{"compound": "Sr2Nb5O9", "space_group": "P4/mmm", "system": "crystal structure from r2SCAN", "method": "PBEsol + Boltzmann transport with a constant mean free path", "remark": "the same calculation in r2SCAN missed its lab check; so anisotropic that a polycrystal's value can lie far from the mean", "Hall carrier density at 295 K from the absolute value of the average Hall coefficient [×10²² cm⁻³]": 1.75, "295 K Hall mobility per nm of MFP [cm²/(V s)]": 1.28}
{"compound": "LaAu2", "space_group": "P6/mmm", "system": "crystal structure from r2SCAN", "method": "LAK + Boltzmann transport with a constant mean free path", "remark": "the same calculation in r2SCAN missed its lab check; the lattice has imaginary phonons at 295 K in one or more functionals", "Hall carrier density at 295 K from the absolute value of the average Hall coefficient [×10²² cm⁻³]": 8.28, "295 K Hall mobility per nm of MFP [cm²/(V s)]": 0.626}
{"compound": "SrZnSb2", "space_group": "Pnma", "system": "r2SCAN structure, axes b < c < a", "method": "r2SCAN + Boltzmann transport with a constant mean free path", "remark": "this method missed its lab check; without dispersion, so weakly bound layers or chains may lie too far apart; its Fermi surface is small, so slight doping could change this greatly", "Hall carrier density at 295 K from the absolute value of the average Hall coefficient [×10²² cm⁻³]": 0.0212, "295 K Hall mobility per nm of MFP [cm²/(V s)]": 7.58}
{"compound": "ZrIn3", "space_group": "I4/mmm", "system": "crystal structure from r2SCAN", "method": "PBEsol + Boltzmann transport with a constant mean free path", "remark": "the same calculation in r2SCAN missed its lab check; so anisotropic that a polycrystal's value can lie far from the mean", "Hall carrier density at 295 K from the absolute value of the average Hall coefficient [×10²² cm⁻³]": 4.63, "295 K Hall mobility per nm of MFP [cm²/(V s)]": 0.614}
{"compound": "La2InSi2", "space_group": "Pbam", "system": "at the r2SCAN equilibrium geometry, lattice constants ordered c < a < b", "method": "r2SCAN + Boltzmann transport with a constant mean free path", "remark": "this method missed its lab check; so anisotropic that a polycrystal's value can lie far from the mean", "Hall carrier density at 295 K from the absolute value of the average Hall coefficient [×10²² cm⁻³]": 0.516, "295 K Hall mobility per nm of MFP [cm²/(V s)]": 3.69}
{"compound": "silver(I) orthoborate", "space_group": "R32", "system": "crystal structure from r2SCAN", "method": "r2SCAN + Boltzmann transport with a constant mean free path", "remark": "this method missed its lab check; the lattice has imaginary phonons at 295 K in one or more functionals; the bands' parts of the mean Hall coefficient nearly cancel, so unequal scattering could change even its sign", "Hall carrier density at 295 K from the absolute value of the average Hall coefficient [×10²² cm⁻³]": 0.429, "295 K Hall mobility per nm of MFP [cm²/(V s)]": 1.17}
{"compound": "BaOs2P2", "space_group": "I4/mmm", "system": "crystal structure from r2SCAN", "method": "PBEsol + Boltzmann transport with a constant mean free path", "remark": "the same calculation in r2SCAN missed its lab check; so anisotropic that a polycrystal's value can lie far from the mean", "Hall carrier density at 295 K from the absolute value of the average Hall coefficient [×10²² cm⁻³]": 2.53, "295 K Hall mobility per nm of MFP [cm²/(V s)]": 1.08}
{"compound": "CaRh2B2", "space_group": "Fddd", "system": "r2SCAN-relaxed structure, a < b < c", "method": "r2SCAN + spin-orbit coupling + Boltzmann transport with a constant mean free path", "remark": "the same calculation in r2SCAN missed its lab check", "Hall carrier density at 295 K from the absolute value of the average Hall coefficient [×10²² cm⁻³]": 0.802, "295 K Hall mobility per nm of MFP [cm²/(V s)]": 1.91}
{"compound": "Nb2CP MAX phase", "system": "crystal structure from r2SCAN", "method": "PBEsol + Boltzmann transport with a constant mean free path", "remark": "the same calculation in r2SCAN missed its lab check", "Hall carrier density at 295 K from the absolute value of the average Hall coefficient [×10²² cm⁻³]": 5.51, "295 K Hall mobility per nm of MFP [cm²/(V s)]": 0.922}
{"compound": "YCI", "space_group": "C2/m", "system": "at the r2SCAN equilibrium geometry, lattice constants ordered b < a < c", "method": "PBEsol + Boltzmann transport with a constant mean free path", "remark": "the same calculation in r2SCAN missed its lab check; without dispersion, so weakly bound layers or chains may lie too far apart; so anisotropic that a polycrystal's value can lie far from the mean; numerically unsure, as it hardly conducts in one direction", "Hall carrier density at 295 K from the absolute value of the average Hall coefficient [×10²² cm⁻³]": 0.242}
{"compound": "LaGaBi2", "space_group": "P6/mmm", "system": "r2SCAN structure", "method": "r2SCAN + Boltzmann transport with a constant mean free path", "remark": "this method missed its lab check; without dispersion, so weakly bound layers or chains may lie too far apart; the bands' parts of the mean Hall coefficient nearly cancel, so unequal scattering could change even its sign; so anisotropic that a polycrystal's value can lie far from the mean", "Hall carrier density at 295 K from the absolute value of the average Hall coefficient [×10²² cm⁻³]": 0.628, "295 K Hall mobility per nm of MFP [cm²/(V s)]": 3.06}
{"compound": "LaIrGe", "space_group": "I41md", "system": "crystal structure from r2SCAN", "method": "r2SCAN + spin-orbit coupling + Boltzmann transport with a constant mean free path", "remark": "the same calculation in r2SCAN missed its lab check", "Hall carrier density at 295 K from the absolute value of the average Hall coefficient [×10²² cm⁻³]": 1.36, "295 K Hall mobility per nm of MFP [cm²/(V s)]": 1.33}
{"compound": "PdAl2", "space_group": "Fm-3m", "system": "r2SCAN structure", "method": "PBEsol + Boltzmann transport with a constant mean free path", "remark": "the same calculation in r2SCAN missed its lab check", "Hall carrier density at 295 K from the absolute value of the average Hall coefficient [×10²² cm⁻³]": 11.9, "295 K Hall mobility per nm of MFP [cm²/(V s)]": 0.667}
{"compound": "IrBi2", "space_group": "P21/c", "system": "at the r2SCAN equilibrium geometry, lattice constants ordered b < a < c", "method": "LAK + Boltzmann transport with a constant mean free path", "remark": "the same calculation in r2SCAN missed its lab check; without dispersion, so weakly bound layers or chains may lie too far apart; its Fermi surface is small, so slight doping could change this greatly; so anisotropic that a polycrystal's value can lie far from the mean", "Hall carrier density at 295 K from the absolute value of the average Hall coefficient [×10²² cm⁻³]": 0.140, "295 K Hall mobility per nm of MFP [cm²/(V s)]": 1.99}
{"compound": "Ir2Al9", "space_group": "P21/c", "system": "r2SCAN-relaxed structure, a < b < c", "method": "HSE06 + Boltzmann transport with a constant mean free path", "remark": "the same calculation in r2SCAN missed its lab check", "Hall carrier density at 295 K from the absolute value of the average Hall coefficient [×10²² cm⁻³]": 2.03, "295 K Hall mobility per nm of MFP [cm²/(V s)]": 0.987}
{"compound": "half-Heusler MgPdSb", "space_group": "F-43m", "system": "crystal structure from r2SCAN", "method": "HSE06 + Boltzmann transport with a constant mean free path", "remark": "the same calculation in r2SCAN missed its lab check", "Hall carrier density at 295 K from the absolute value of the average Hall coefficient [×10²² cm⁻³]": 2.66, "295 K Hall mobility per nm of MFP [cm²/(V s)]": 2.06}
{"compound": "Ca2MgPt2", "space_group": "Immm", "system": "r2SCAN-relaxed structure, a < b < c", "method": "r2SCAN + Boltzmann transport with a constant mean free path", "remark": "this method missed its lab check; the bands' parts of the mean Hall coefficient nearly cancel, so unequal scattering could change even its sign", "Hall carrier density at 295 K from the absolute value of the average Hall coefficient [×10²² cm⁻³]": 11.2, "295 K Hall mobility per nm of MFP [cm²/(V s)]": 0.378}
{"compound": "LaRuSi", "space_group": "P4/nmm", "system": "crystal structure from r2SCAN", "method": "PBEsol + Boltzmann transport with a constant mean free path", "remark": "the same calculation in r2SCAN missed its lab check", "Hall carrier density at 295 K from the absolute value of the average Hall coefficient [×10²² cm⁻³]": 4.99, "295 K Hall mobility per nm of MFP [cm²/(V s)]": 0.811}
{"compound": "La3Al", "space_group": "Pm-3m", "system": "crystal structure from r2SCAN", "method": "r2SCAN + Boltzmann transport with a constant mean free path", "remark": "this method missed its lab check; the lattice has imaginary phonons at 295 K in one or more functionals", "Hall carrier density at 295 K from the absolute value of the average Hall coefficient [×10²² cm⁻³]": 6.00, "295 K Hall mobility per nm of MFP [cm²/(V s)]": 0.907}
{"compound": "cobalt diantimonide", "space_group": "Pnnm", "system": "at the r2SCAN equilibrium geometry, lattice constants ordered c < a < b", "method": "PBEsol + Boltzmann transport with a constant mean free path", "remark": "the same calculation in r2SCAN missed its lab check; so anisotropic that a polycrystal's value can lie far from the mean", "Hall carrier density at 295 K from the absolute value of the average Hall coefficient [×10²² cm⁻³]": 0.890, "295 K Hall mobility per nm of MFP [cm²/(V s)]": 2.76}
{"compound": "BaMg2Ge2", "space_group": "I4/mmm", "system": "crystal structure from r2SCAN", "method": "LAK + Boltzmann transport with a constant mean free path", "remark": "the same calculation in r2SCAN missed its lab check; the mean Hall coefficient's sign depends on the scattering that is assumed", "Hall carrier density at 295 K from the absolute value of the average Hall coefficient [×10²² cm⁻³]": 1.17, "295 K Hall mobility per nm of MFP [cm²/(V s)]": 0.715}
{"compound": "TaIr", "space_group": "Pmma", "system": "crystal structure from r²SCAN, cell edges b, c, a in order of increasing length", "method": "HSE06 + Boltzmann transport with a constant mean free path", "remark": "the same calculation in r2SCAN missed its lab check", "Hall carrier density at 295 K from the absolute value of the average Hall coefficient [×10²² cm⁻³]": 31.0, "295 K Hall mobility per nm of MFP [cm²/(V s)]": 0.222}
{"compound": "Pd3Bi2S2", "space_group": "C2/m", "system": "r²SCAN geometry, cell setting with c < b < a", "method": "LAK + Boltzmann transport with a constant mean free path", "remark": "the same calculation in r2SCAN missed its lab check; so anisotropic that a polycrystal's value can lie far from the mean", "Hall carrier density at 295 K from the absolute value of the average Hall coefficient [×10²² cm⁻³]": 3.58, "295 K Hall mobility per nm of MFP [cm²/(V s)]": 0.708}
{"compound": "Ti2Cu", "space_group": "I4/mmm", "system": "crystal structure from r2SCAN", "method": "r2SCAN + Boltzmann transport with a constant mean free path", "remark": "this method missed its lab check", "Hall carrier density at 295 K from the absolute value of the average Hall coefficient [×10²² cm⁻³]": 1.52, "295 K Hall mobility per nm of MFP [cm²/(V s)]": 2.42}